- Cu in Fm-3m, pair of substitutional nickel (replacing copper) and interstitial hydrogen atoms, 108-site supercell: r²SCAN (remark: not checked against measurements) binding energy Eb in the most energetically favorable arrangement identified (positive values indicate attraction) 0.188 eV